Calculated properties

DFT (r2SCAN) predicts that Zn2SeS (P4/nmm) (2 + 2 superlattice) has a mass density of 5.715 g/cm^3, a ⟨d_NN⟩ of 2.510 Å, a lattice parameter a of 3.677 Å, a c-axis lattice parameter of 10.39 Å, a mean Se–neighbor distance (6 nearest neighbors) of 2.637 Å and a mean S–neighbor distance (6 nearest neighbors) of 2.563 Å.

r2SCAN+rVV10 predicts that AlCoFeGaIr₂Mn₂ (Pmm2) (superlattice period 1 + 1) has a highest spin magnetic moment among all atomic sites of 3.517 Bohr magnetons.

DFT (r2SCAN) gives Pt2Mg3Ag3 (R-3m) (2 + 2 superlattice) a formation enthalpy of -0.35 eV/atom.

DFT (r2SCAN) predicts that V2SiGeO4 (R-3m) (1 + 1 superlattice) has a formation enthalpy of -1.78 eV/atom.

rev-vdW-DF2 gives Al₂Br₂SSe (Pm) a formation enthalpy of -1.18 eV/atom.

DFT-LDA predicts that FePtAuCu (I-4m2) has a formation enthalpy of 0.00 eV/atom.

SevenNet-0 (machine-learned potential) gives SeTeZr₄ (C2/m) a Hill shear modulus of 28.73 GPa, an E_Hill of 78.59 GPa, a frequency of the highest optical mode at Γ in the computed cell of 219.6 1/cm, a Hill-averaged Poisson ratio of 0.368, a polycrystalline P-wave velocity of 4.503 km/s and a polycrystalline transverse sound velocity of 2.059 km/s.

DFT (PBEsol) predicts that CeAuSbBi (Pmm2) has a density of electronic states g(E) within roughly 0.4 eV on either side of the Fermi level of 2.014 states/eV per atom, a spin polarization around the Fermi energy of 49.17 % and a highest spin magnetic moment among all atomic sites of 0.546 Bohr magnetons.

r2SCAN+rVV10 predicts that Cr₂ReTa₄W (Pmm2) has a density of electronic states g(E) within roughly 0.4 eV on either side of the Fermi level of 0.716 states/eV per atom.

hybrid DFT (HSE06) predicts that SrFeO2 (Cmcm) has a magnetization M of 1.00 μ_B/atom.

LAK gives As₂Hg₄Sr (R-3m) a density of electronic states g(E) within roughly 0.4 eV on either side of the Fermi level of 0.312 states/eV per atom.

DFT (r2SCAN) gives CoMn₂RhZn₄ (P4/mmm) (superlattice period 2 + 2) a mean atomic volume of 13.4 Å³/atom.

SevenNet-l3i5 (machine-learned potential) predicts that Ca₂CuLiO₄ (P4/mmm) has a formation enthalpy of -2.03 eV/atom.

DFT (r2SCAN) gives F₆FeNa₂Zn (C2/m) (superlattice period 1 + 1) a magnetization M of 0.40 μ_B/atom.

hybrid DFT (HSE06) predicts that BaLaCuSe3 (P21/m) has a formation enthalpy of -1.85 eV/atom.

r2SCAN-L gives AgCdNaS₂ (P3m1) (remark: doubtful) a directional harmonic mean hole mass ⟨1/m_h*⟩⁻¹ of 0.344 m₀.